First-principles data

HfCuKS3 [Cmcm]
functional: MS-PBEl
remark: doubtful: it includes the strain energy of another functional's geometry
formation energy: -1.3 eV/atom

SnNi4Ag [F-43m]
functional: r²SCAN
formation energy: 0.1 eV/atom

AuRuTi2 [P4/mmm]
functional: PBEsol
formation energy: -0.5 eV/atom

V3Ta3Si2 [R32]
functional: r²SCAN
formation energy: -0.4 eV/atom

WTaO4 [Pmn2_1]
functional: LDA
remark: doubtful: it includes the strain energy of another functional's geometry
formation energy: -2.7 eV/atom

FeNaP [P4/nmm]
functional: r²SCAN+rVV10
remark: doubtful: it includes the strain energy of another functional's geometry
formation energy: -0.4 eV/atom

CaPbSn2S4 [Imma]
functional: PBEsol
formation energy: -0.9 eV/atom

Al3Ni2Mn [P4/mmm]
functional: LDA
remark: doubtful: it includes the strain energy of another functional's geometry
formation energy: -0.5 eV/atom